Calculated properties

sX-LDA gives Na2InGaS4 (Amm2) an effective mass of electrons of 0.23 m_0.
r²SCAN predicts that CrCoF₆ (R-3, No. 148) has a heat of formation of -2.63 eV/atom.
PET-OMat-S (machine-learned potential) gives Sc₂MnRh₃ (Cmmm, No. 65) a lowest ω_opt(Γ) (< 0 if imaginary) of 102.6 1/cm.
optB88-vdW predicts that V₅W₃Pd₄ (I4mm, No. 107) (I4mm order with 50% unlike pairs) (remark: doubtful: it includes the strain energy of another functional's geometry) has a heat of formation of -0.05 eV/atom.
RPA@r2SCAN predicts that GaAl3N3Sb (P3m1) has a heat of formation of -1.00 eV/atom.
mBJ predicts that Sr2NiWO6 (I4/m) (+1% uniaxial strain along [001]) has an effective mass of electrons of 2.04 m_0.
HSE gives WRu5Al4 (P4/mmm) a calculated E_gap of 0.00 eV.
HSE gives Ge4SPoTe2 (Fmm2) (+2.4% biaxial strain in the (001) plane) a calculated E_gap of 0.49 eV.
HSE12s predicts that NbW₂Al (P4/mmm, No. 123) (P4/mmm order with 33% unlike pairs) has a calculated E_gap of 0.00 eV.
GGA-PBEsol gives BaTiSe₃ (P3m1, No. 156) (on the lattice of BaTiS3) a mh* (harmonic average over directions) of 0.895 m_0.
r²SCAN gives LaYO3 (P-6m2) (-1.6% biaxial strain in the (0001) plane) a mh* (harmonic average over directions) of 1.601 m_0, a total energy per atom referenced to zero strain of 7.563 meV per atom and an average in-plane stress (tensile positive) of -3.523 GPa.
r2SCAN+D3(BJ) gives Sn₃Se₅Te (R3, No. 146) an effective mass of electrons of 0.30 m_0.
GGA-PBEsol predicts that MgTiAu₄ (Cmmm, No. 65) (remark: without LO-TO splitting) has an ω_max(Γ) of 266 1/cm.
HISS gives Ga₆AlAsSb₆ (Imm2, No. 44) a mean atomic volume of 27.5 Å3/atom.
r²SCAN predicts that PtIn₂SnO₆ (R3, No. 146) has a mean atomic volume of 12.8 Å3/atom.
vdW-DF2 predicts that K₃Rb₃H₄F₂ (C2, No. 5) has an effective mass of electrons of 0.64 m_0.